gas-phase reaction e + Pt(C2H4)(CO)2 → CO⁺ + Pt(C2H4)(CO) + 2e / r2SCAN-D4//ωB97X-D3(BJ) (remark: not checked against measurements) / reaction threshold energy from thermochemistry at 0 K 15.45 eV
formation of the SnH3⁺/NH2⁻ ion pair in electron collisions with free SnH3(NH2) molecules / CCSD(T)//ωB97X-D3(BJ) (remark: not checked against measurements) / reaction threshold energy from thermochemistry at 0 K 10.05 eV
gas-phase dissociative ionization e⁻ + ZnMe(OMe) → Zn(OMe)⁺ + CH3 + 2 e⁻ / PBE0-D3(BJ)//ωB97X-D3(BJ) (remark: not checked against measurements) / reaction threshold energy from thermochemistry at 0 K 11.54 eV
gas-phase dissociative electron attachment e⁻ + BMeI2 → BI2 + CH3⁻ / PBE0-D3(BJ)//ωB97X-D3(BJ) (remark: not checked against measurements) / reaction threshold energy from thermochemistry at 0 K 4.35 eV